dielectric-dependent r2SCAN hybrid on r2SCAN geometries predicts that Fe on Ga's site at the As core of the Frank partial of vacancy type in GaAs (space group F-43m) (Burgers vector 1/3⟨111⟩, line along ⟨110⟩, fault plane (111), lowest core structure found, one defect per 16.0 Å of line) (remark: the same calculation in r2SCAN missed its lab check in Si; includes the potential of a charged line, which depends on the cell) has a binding energy to the dislocation (positive if they attract, charge -1) of 0.60 eV.
RPBE//rev-vdW-DF2 gives CHCHC(CC)CC* on Al/Ru-terminated RuAl(110) (remark: the same calculation in rev-vdW-DF2 missed its lab check) a formation energy (against CH4(g) and H2(g)) of 11.77 eV.
r2SCAN-D4/SMD//B3LYP-D4 with no outer waters predicts that the aqueous conversion of [SnI(H2O)5]⁺ (pentagonal pyramidal, singlet) to [SnI(H2O)2]⁺ (trigonal pyramidal, singlet) (water in the balanced reaction taken as liquid) (remark: not checked against measurements; a structure keeps a stray imaginary mode) has a standard Gibbs energy change at 25 °C of -10.0 kJ/mol.
harmonic transition-state theory on RPBE//rev-vdW-DF2 gives the reaction Si2H6* → SiH3SiH2* + H* on Ru(10-15) precovered with 8.9 O per nm² (1.35 nm² cell) (remark: the layer rearranges into a higher form than its reference, and a lower one may exist; an adsorbate has partly split; an adsorbed state may be short-lived; the search may have missed a lower arrangement of the layer; the barrier may be too low, as DFT didn't follow the whole path) a log10 of the backward rate constant in s⁻¹ (300 °C, per site at unit coverages) of 7.6.